Simulation summary

| Compound | Space group | Case | Theory | Remark | Result |
|---|---|---|---|---|---|
| baddeleyite-type hafnium(IV) oxide | - | defect pair of a Si substitutional on Hf and an Y substitutional on Hf | DFT-HSE06 | - | ε(0/−1) − Ev 0.98 eV; Ec − ε(0/−1) 4.71 eV |
| SrxNi1−xO (x = 0.969) | Fm-3m, #225 | randomly substituted solid solution | DFT-r2SCAN | - | atomic volume 17 A^3/atom |
| Bi2Cu2O2TeSe (101) | P4mm, #99 | Bi termination above Cu, from the bulk band edges | DFT-HSE06 | - | CBM depth below vacuum 3.4 eV |
| ordered In0.5Al0.5P | I-42d, #122 | Al vacancy | r2SCAN with HSE06 band edges | - | N_unpaired (q = +3) 0.00; N_unpaired (q = +1) 0.00; N_unpaired (q = -1) 0.00; N_unpaired (q = -2) 1; N_unpaired (q = -3) 0.00 |
| AgH4Te | C2/m, #12 | - | r2SCAN+rVV10 | - | interlayer binding energy without relaxation of the isolated layer 10.7 meV Å⁻²; center-to-center distance between adjacent layers in the bulk 6.78 angstrom; minimum interatomic separation between neighbouring layers 2.46 angstrom |
| ordered Mg0.75Cd0.25Te | P-43m, #215 | diffusion of interstitial Mg, ion charge: 2, path: the easiest | HSE06 on a learned potential's paths | - | migration energy barrier 0.76 eV |
| HfSiO4 (hafnium(IV) silicate) | I4_1/amd, #141 | diffusion of interstitial Pt, zircon-type, q = +2 | DFT-HSE06 | - | migration barrier Em in the [0 0 1] direction 1.15 eV |
| Gd2TiO5 | Pnma | (101) surface, ending in O over Ti, from the bulk band edges | DFT-HSE06 | - | CBM depth below vacuum 2.0 eV |
| ordered AgAlSe0.5S1.5 | C2, #5 | F substitutional on Se, growth conditions most conducive to defect formation | r2SCAN with HSE06 band edges | - | E_f(q = +1, EF = E_VBM) 0.17 eV; E_f(q = 0, EF = E_VBM) 2.79 eV; E_f(q = -1, EF = E_VBM) 4.50 eV |
| wurtzite zinc monoxide | P6_3mc, #186 | defect pair of a Na substitutional on Zn and a Zn vacancy | DFT-r2SCAN | the host may rearrange around Na_Zn–v_Zn(0) | ε(0/−2) − Ev 0.35 eV |
| HfS3 (hafnium trisulphide) | P2_1/m, #11 | single Hf ↔ S site swap, charge: 0 | r2SCAN+rVV10 | ends as another defect, in which an exchanged atom lies far from the site that it was given | energy cost of swapping two nearby atoms 4.37 eV |
| BaCu(PO4)F | P212121 | (010) surface, ending in half a plane of O over half a plane of O, Cu, O, P, F, BaO, BaO, F, P, O, Cu, 2 O, 2 O and Cu | DFT-r2SCAN | - | surface energy 0.7 J/m2 |